DFT (PBE) predicts that orthorhombic Al₃B₄N₆P [Imm2] (+3% (100) biaxial strain) has a unit-cell edge length a of 2.731 Å, a lattice constant b of 2.959 Å, a unit-cell edge length c of 31.24 Å, a density of 3.147 g/cc, an average nearest-neighbor distance of 1.722 Å and a shortest center-to-vertex distance in the B coordination polyhedron of 1.621 Å.
DFT (PBEsol) gives VMoN2 [P3m1] (-1% biaxial strain in the (0001) plane) a unit-cell edge length a of 2.754 Å, a unit-cell edge length c of 10.96 Å, a density of 8.067 g/cc, an average nearest-neighbor distance of 2.080 Å, a shortest center-to-vertex distance in the V coordination polyhedron of 2.046 Å and a distance from V to its farthest first-shell neighbor of 2.074 Å.